| Compound | Functional | Remark | Result | experiment |
|---|---|---|---|---|
| MgS/MgSe heterostructure (substrate: MgS0.5Se0.5(110)) | HSE06+SOC | - | electron barrier from the first layer into the second 0.0179 eV; hole barrier from the first layer into the second -0.731 eV; computed first layer's gap 4.21 eV; computed second layer's gap 3.50 eV | - |
| In0.3125Ga0.6875As/Al0.25Ga0.75As0.75Sb0.25 on GaAs(001) | HSE06+SOC | - | electron barrier from the first layer into the second 0.535 eV; hole barrier from the first layer into the second -0.148 eV; computed first layer's gap 0.878 eV; computed second layer's gap 1.27 eV | - |
| ZnSe/MgS heterostructure (substrate: GaAs(110)) | HSE06+SOC | - | electron barrier from the first layer into the second 0.597 eV; hole barrier from the first layer into the second 1.62 eV; computed first layer's gap 2.32 eV; computed second layer's gap 4.53 eV | - |
| AlP0.1875As0.8125/AlP0.625As0.375 heterostructure (substrate: GaP(001)) | HSE06+SOC | - | electron barrier from the first layer into the second -0.0601 eV; hole barrier from the first layer into the second 0.280 eV; computed first layer's gap 1.68 eV; computed second layer's gap 1.90 eV | - |
| Ge0.25Si0.75/Si heterostructure (substrate: Si(110)) | HSE06+SOC | - | electron barrier from the first layer into the second -0.0602 eV; hole barrier from the first layer into the second 0.276 eV; computed first layer's gap 0.907 eV; computed second layer's gap 1.12 eV | the interface of Si with Si0.75Ge0.25: conduction band offset 0 eV (in size, film, strained, on unstrained Si (y = 0), error 60 meV, in situ x-ray photoemission), valence band offset 180 meV, or 0.18 eV (Si0.75Ge0.25's edge is the higher, film, strained, on unstrained Si (y = 0), error 60 meV, in situ x-ray photoemission) |
| MgTe/MgTe0.625S0.375 heterostructure (substrate: MgS0.1875Te0.8125(001)) | HSE06+SOC | - | electron barrier from the first layer into the second -0.384 eV; hole barrier from the first layer into the second 0.135 eV; computed first layer's gap 3.02 eV; computed second layer's gap 2.77 eV | - |
| SrHfO3/YInO3 heterostructure (substrate: YInO3(001)) | a dielectric-dependent hybrid+SOC | this method failed a lab check: barrier for electrons | electron barrier from the first layer into the second -0.855 eV | - |
| GaAs/Ga0.125In0.875As heterostructure (substrate: In0.375Al0.625As(001)) | HSE06+SOC | - | electron barrier from the first layer into the second -0.434 eV; hole barrier from the first layer into the second -0.0460 eV; computed first layer's gap 0.856 eV; computed second layer's gap 0.376 eV | - |
| ZnSe/Ga0.25Al0.75As heterostructure (substrate: Ge(110)) | HSE06+SOC | this method failed a lab check: barrier for electrons | electron barrier from the first layer into the second 0.274 eV | - |
| GaP0.0625As0.9375/Ga0.875Al0.125As heterostructure (substrate: GaAs(001)) | HSE06+SOC | - | electron barrier from the first layer into the second 0.0361 eV; hole barrier from the first layer into the second 0.0486 eV; computed first layer's gap 1.35 eV; computed second layer's gap 1.44 eV | - |
| In0.1875Al0.125Ga0.6875As/Al0.25Ga0.75As0.9375Sb0.0625 on GaAs(001) | HSE06+SOC | - | electron barrier from the first layer into the second 0.224 eV; hole barrier from the first layer into the second 0.0356 eV; computed first layer's gap 1.23 eV; computed second layer's gap 1.49 eV | - |
| Si0.875Sn0.125/Ge on Si0.875Sn0.125(001) | HSE06+SOC | - | electron barrier from the first layer into the second 0.420 eV; hole barrier from the first layer into the second -0.555 eV; computed first layer's gap 0.829 eV; computed second layer's gap 0.694 eV | - |
| CdS0.125Te0.875/CdSe0.1875Te0.8125 on CdTe(001) | HSE06+SOC | - | electron barrier from the first layer into the second -0.00270 eV; hole barrier from the first layer into the second 0.0321 eV; computed first layer's gap 1.10 eV; computed second layer's gap 1.13 eV | - |
| In0.5Al0.125Ga0.375P/Mg0.4375Zn0.5625Se heterostructure (substrate: Ge(110)) | HSE06+SOC | this method failed a lab check: barrier for electrons | electron barrier from the first layer into the second -0.0217 eV | - |
| Al0.9375Ga0.0625N/Al0.625Ga0.375N on AlN(0001) | HSE06+SOC | - | electron barrier from the first layer into the second -0.502 eV; computed first layer's gap 5.47 eV; computed second layer's gap 4.69 eV | - |
| Al0.875Ga0.125P0.1875Sb0.8125/In0.1875Al0.8125Sb on Al0.8125Ga0.1875Sb(110) | HSE06+SOC | - | electron barrier from the first layer into the second 0.187 eV; hole barrier from the first layer into the second -0.157 eV; computed first layer's gap 1.30 eV; computed second layer's gap 1.33 eV | - |